First-principles data

Crystal & Space group & System & Method & ⁶⁹Ga quadrupole coupling constant [MHz] & Voronoi atomic spin population ρ [electrons] \\
\hline
wurtzite GaN & P63mc & F on N's site next to Mn on Ga's site, charge +2, spin 2, about Cs symmetry, nucleus: Ga with 4 N at 1.94 to 1.98 Å, 3.14 Å from the atom with the most spin, mean of 2 alike & r2SCAN on HSE06 geometries & 9.91 & 0.011 \\